Computed values

## Sr3GeO (space group Imma)
HISS results
electron effective mass m*: 0.14 m_e